We ran DFT (r2SCAN) on interstitial C near the interface of SiO2 on the polar faces of 4H-SiC (4.5 Å inside the a-SiO2 layer, measured from interface 2 with the C-face (000-1) of 4H-SiC, charge +2: bonded to 1 O + 1 Si, charge -2: bonded to 1 O + 2 Si) (remark: one site in one model; one charge is only metastable; includes a wider rearrangement of the stack; not converged with the cell's size; the same calculation in HSE06 missed its lab check) and found that its (+2/+1) charge transition level above the VBM of 4H-SiC is -0.55 eV.